DFT results

1. antifluorite Na2O: HSE06+D3 magnetic moment 0.00 μB/atom
2. TaNbSe2Cl2 (space group P3m1): r²SCAN electron effective mass 0.75 m_e
3. NaMo6Te8 (space group R-3, no. 148): r²SCAN magnetic moment 0.00 μB/atom
4. ThZrI4 (space group P2_1/m, no. 11): r2SCAN+rVV10 calculated band gap 0.17 eV
5. LiHf2N3 (space group Cmcm): r2SCAN, averaged at 300 K mean hole mass 0.516 mₑ
6. Ca2PdH5 (space group Immm, no. 71): r2SCAN+rVV10 volume 10.9 Å³/atom
7. LiMoCrAl5 (space group P4/mmm, no. 123): r²SCAN largest atomic moment 2.87 μB, magnetisation 0.00 T, size of the spin polarisation at Fermi level 0.0 %, lead of parallel spins over the best other order -24.2 meV per magnetic atom
8. LiSi2As3 (space group Cmc2_1, no. 36): GW (G0W0@r2SCAN) calculated band gap 1.94 eV
9. Ca2AgTa3O10 (space group I-4m2, no. 119): r²SCAN calculated least direct gap 1.72 eV
10. Li2PtO2 (space group Immm, no. 71): GGA-PBEsol formation energy -1.35 eV/atom
11. BaMg4SiSb2 (space group R-3m, no. 166): r²SCAN hole mass in the heaviest direction 0.81 mₑ, density-of-states mass of the holes 1.04 mₑ, holes' distance to the next band at their edge 0.00 eV, holes' least distance to the next band, among the states near their edge 0.00 eV, complexity factor of the electrons 4.8
12. BiXeI3 (space group R3m): r2SCAN+rVV10 magnetic moment 0.00 μB/atom
13. BiScB2S6 (space group R-3): r2SCAN+rVV10 density 3.74 g/cm³, energy above competing phases 68 meV/atom, cohesive energy 4.62 eV/atom
14. Rb4ZnO3 (space group P-1, no. 2): r2SCAN+rVV10 formation energy -1.38 eV/atom
15. BeV2O6 (space group C2, no. 5): r²SCAN electronic permittivity by r2SCAN 2.94
16. CsSnP (space group P3m1, no. 156), gap: HSE06, wavelength: 589, thickness: 500: r2SCAN with independent particles and HSE06's gap, at long wavelengths long-wave refractive index by independent particles 2.95, long-wave birefringence by independent particles 0.239